DFT results

Calculations on Cs<sub>4</sub>GeSi<sub>2</sub>Te<sub>6</sub> (space group P1) with r2SCAN meta-GGA yield a net magnetization of 0.00 μ_B/atom.
With HSE06 hybrid DFT, we obtain for Li2CN2 (space group I4/mmm) a computed band gap of 4.91 eV.